compound & case & theory & remark & result \\
\hline
isolated slab with 5 metal-atom layers built from bulk P21/c ZrO$_{2}$ in the (111) orientation & with 2 × (O replaced by NH) on each face per 49 Å² cell & r2SCAN+rVV10 & not checked against measurements; sensitive to the arrangement of H; the k-mesh can miss a band edge & E$_{vac}$ − E$_{VBM}$ averaged over both surfaces 6.08 eV; depth of the conduction band minimum below the vacuum level, averaged over both faces 2.00 eV; theoretical band gap (counting any surface states) 4.07 eV \\
isolated GaN(10$\bar{1}$0) slab of 6 cation planes built from the P6_3mc wurtzite phase & 2×1 cell, with 2 HCl taken up on each face per 33 Å² cell & r2SCAN+rVV10 & the same calculation in HSE06 missed its lab check; sensitive to the arrangement of H; the k-mesh can miss a band edge & mean bulk-based ionization potential (IP) of the top and bottom surfaces 7.65 eV \\
freestanding (110)-oriented nonpolar Pbcn HfO$_{2}$ thin film with a thickness of 2 cation layers & indexed on a 4.9 × 5.7 × 5.2 Å cell, bare & r2SCAN+rVV10 & the same calculation in HSE06 missed its lab check; the k-mesh can miss a band edge & mean bulk-based ionization potential (IP) of the top and bottom surfaces 7.13 eV \\
a free-standing (-111) film of 6 cation layers cut from monoclinic (P21/c) ZrO2 & bare, doped with 1 La for Zr and 1 interstitial H per 44 Å² cell, dopants in the outermost cation layer & r2SCAN+rVV10 & not checked against measurements; the k-mesh can miss a band edge & ionisation energy I for the face near the dopant sites 5.67 eV; ionisation energy of the far face 6.85 eV; electron affinity of the surface near the dopants 1.79 eV; depth of the conduction band minimum below the vacuum level of the far face 2.97 eV; theoretical band gap (counting any surface states) 3.88 eV \\
freestanding (110)-oriented nonpolar Pbcn Hf$_{0.5}$Zr$_{0.5}$O$_{2}$ thin film with a thickness of 4 cation layers & indexed on a 5.0 × 5.7 × 5.2 Å cell, Hf and Zr in alternate planes, bare & one-shot HSE06 on r2SCAN+rVV10 orbitals and geometries & not checked against measurements; the k-mesh can miss a band edge & E$_{vac}$ − E$_{VBM}$ averaged over both surfaces 7.40 eV; depth of the conduction band minimum below the vacuum level, averaged over both faces 1.62 eV; theoretical band gap (counting any surface states) 5.78 eV \\
free-standing (100) film of 6 cation layers cut from body-centred tetragonal (P42/mnm) ZnO & indexed on a 5.5 × 5.5 × 3.3 Å cell, bare & r2SCAN+rVV10 & not checked against measurements; the k-mesh can miss a band edge & E$_{vac}$ − E$_{VBM}$ averaged over both surfaces 5.84 eV; depth of the conduction band minimum below the vacuum level, averaged over both faces 4.63 eV; theoretical band gap (counting any surface states) 1.21 eV \\
unsupported (110) slab of rutile TiO$_{2}$ (space group P42/mnm) containing 4 cation layers & at +2% biaxial strain, bare & one-shot HSE06 on r2SCAN+rVV10 orbitals and geometries & this method missed its lab check; the k-mesh can miss a band edge & mean bulk-based ionization potential (IP) of the top and bottom surfaces 7.90 eV \\
a free-standing (001) film of 6 cation layers cut from polar orthorhombic (Pca21) Hf0.5Zr0.5O2 & polar axis c, Hf and Zr in alternate planes, 1×2 cell, with 2 × (OH⁻ added on the positive face and H⁺ added on the negative face), doped with 2 La for Hf and 1 O vacancy per 53 Å² cell, dopants in the outermost cation layer at the polarization's negative face & one-shot HSE06 on r2SCAN+rVV10 orbitals and geometries & not checked against measurements; sensitive to the arrangement of H; the k-mesh can miss a band edge & IE (positive polar face) 7.23 eV; ionization energy of the negative polar surface 5.98 eV; P+ surface electron affinity 2.20 eV; electron affinity (EA) on the face with negative polarisation charge 0.95 eV; theoretical band gap (counting any surface states) 5.03 eV \\
isolated slab with 6 metal-atom layers built from bulk P21/c HfO$_{2}$ in the ($\bar{1}$11) orientation & bare, doped with 1 Nb for Hf and 1 N for O per 44 Å² cell, dopants in the outermost cation layer & one-shot HSE06 on r2SCAN+rVV10 orbitals and geometries & not checked against measurements; the k-mesh can miss a band edge & ionisation energy I for the face near the dopant sites 7.38 eV; ionisation energy of the far face 7.60 eV; electron affinity of the surface near the dopants 2.69 eV; depth of the conduction band minimum below the vacuum level of the far face 2.91 eV; theoretical band gap (counting any surface states) 4.69 eV \\
a free-standing (100) film of 3 cation layers cut from rutile (P42/mnm) SnO2 & bare & r2SCAN+rVV10 & the same calculation in HSE06 missed its lab check; the k-mesh can miss a band edge & mean bulk-based ionization potential (IP) of the top and bottom surfaces 8.27 eV \\
t-HfO$_{2}$ (101) slab in vacuum (P42/nmc, 6 cation layers) & indexed on a 3.6 × 3.6 × 5.2 Å cell, bare, doped with 2 Al for Hf and 1 O vacancy per 45 Å² cell, dopants in the outermost cation layer & one-shot HSE06 on r2SCAN+rVV10 orbitals and geometries & not checked against measurements; the doped film is only metastable; the k-mesh can miss a band edge & ionisation energy I for the face near the dopant sites 8.04 eV; ionisation energy of the far face 7.90 eV; electron affinity of the surface near the dopants 2.08 eV; depth of the conduction band minimum below the vacuum level of the far face 1.95 eV; theoretical band gap (counting any surface states) 5.95 eV \\